Calculated properties

Crystal  Symmetry  System  Theory  Remark  Result
MgO6Sn2Te  Fm-3m, cubic  constrained to the MgPb2TeO6 lattice  r²SCAN  -  electron band mass 0.31 m_0
Cd7Se2Te5  R3m, rhombohedral  -  PET-OMat-S (machine-learned potential)  without LO-TO splitting  highest-frequency Γ mode without LO–TO splitting 176 cm⁻¹
Pb2S6SbSc  Fm-3m, cubic  -  PET-OMAD-S (machine-learned potential)  -  formation energy -0.44 eV atom⁻¹
HgMg2S3  P63mc  -  RPBE  -  average volume per atom 25.3 A^3/atom
anti-CdI2-type CW2  -  +1.6% biaxial strain parallel to (0001)  r²SCAN  -  average volume per atom 12.7 A^3/atom
Al2Ta  P6/mmm, hexagonal  -  GGA-PBE  doubtful: it includes the strain energy of another functional's geometry  formation energy -0.13 eV atom⁻¹
GaSb  -  -3% strain applied along the [111] axis  PET-OMAD-S (machine-learned potential)  -  average volume per atom 28.0 A^3/atom
N4Sn3  I-43d, cubic  -  SevenNet-0+D3(BJ) (machine-learned potential)  without LO-TO splitting  highest-frequency Γ mode without LO–TO splitting 672 cm⁻¹